Computed values

[DFT (r2SCAN)] Na3SbSe2S2 in Fmm2, no. 42: total (electronic + ionic) dielectric constant = 13.8
[DFT-PBE] lithium metaantimonate in R-3, no. 148: total (electronic + ionic) dielectric constant = 11.0
[DFT-PBEsol] magnesium metavanadate in Amm2, no. 38: total (electronic + ionic) dielectric constant = 13.3
[DFT-PBE] ferroelectric LiTaO3 in R3c: total (electronic + ionic) dielectric constant = 43.4 [experiment: static permittivity = 43 (298 K)]